[r²SCAN+rVV10] Sn-doped monoclinic Hf0.5Zr0.5O2 (P21/c) with 6.25% of cation sites doped and uncompensated O vacancies on 3.12% of O sites, fully relaxed, single Hf15Zr15Sn2O62 SQS: average QTAIM atomic charge of Sn = 1.45 e, average QTAIM atomic charge of Hf = 2.71 e, average QTAIM atomic charge of Zr = 2.67 e, average QTAIM atomic charge of O = -1.35 e
[r²SCAN+rVV10] Sn-doped t-Hf0.5Zr0.5O2 (P42/nmc, 6.25% Sn on cation sites), epitaxially strained to the (001) plane of the polar phase at 0% biaxial strain, in its own lowest-energy orientation, single Hf15Zr15Sn2O64 SQS: average QTAIM atomic charge of Sn = 2.59 e, average QTAIM atomic charge of Hf = 2.73 e, average QTAIM atomic charge of Zr = 2.70 e, average QTAIM atomic charge of O = -1.35 e
[r²SCAN] amorphous Sn_1Zn_1O_x (remark: a learned potential made the glass; not checked against measurements): mean atomic charge of Sn from Bader analysis = 2.54 e, mean atomic charge of Zn from Bader analysis = 1.33 e, mean atomic charge of O from Bader analysis = -1.29 e
[r²SCAN+rVV10] tetragonal (P42/nmc) HfO2 doped with Sn on 6.25% of the cation sites, plus uncompensated vacancies on 1.56% of the O sites, fully relaxed, single Hf30Sn2O63 SQS (remark: the tetragonal cell is distorted, and is tetragonal only on average): average QTAIM atomic charge of Sn = 2.02 e, average QTAIM atomic charge of Hf = 2.73 e, average QTAIM atomic charge of O = -1.37 e